Simulation summary

Formula  Case  Theory  Remark  Result
SiHF on the Si-terminated (111) surface of CoSi2  -  rev-vdW-DF2  -  nearest surface Co distance from adsorbate Si 2.24 Å; shortest Si-Si bond length at the adsorbate/surface interface 2.50 Å; intra-adsorbate F–Si bond length 1.61 Å; intra-adsorbate Si–H bond length 1.49 Å
trisilylamine adsorbed on bare Co(0001)  coverage 1.19 per nm², intact  r²SCAN+rVV10  at best metastable, as a reacted form is lower in r2SCAN+rVV10  minimum Si-Co distance between adsorbate Si and surface Co 2.29 Å; minimum N-Co distance between adsorbate N and surface Co 2.20 Å; minimum H-Co distance between adsorbate H and surface Co 1.58 Å; largest Δd(Si-H) on adsorption 0.225 Å; largest Δd(Si-N) on adsorption 0.057 Å
adsorbed SiH4 on CoSi(100) (mixed Co/Si termination, Co precoverage 20.5 nm⁻²)  1.17 nm² cell  rev-vdW-DF2  it may split as it lands  nearest surface Co distance from adsorbate Si 2.29 Å; nearest surface Co distance from adsorbate H 1.54 Å; length of the longest Si-H bond within the adsorbed species 1.78 Å